olivine-type LiMgAsO4; r2SCAN; formation energy -2.2 eV atom⁻¹
Ga4V2O9 (P-3c1); r²SCAN+U; formation energy -2.3 eV atom⁻¹
BaFe2P2 (I4/mmm); r2SCAN; formation energy -0.8 eV atom⁻¹
CdZnO2 (Pmn21); r2SCAN; formation energy -1.4 eV atom⁻¹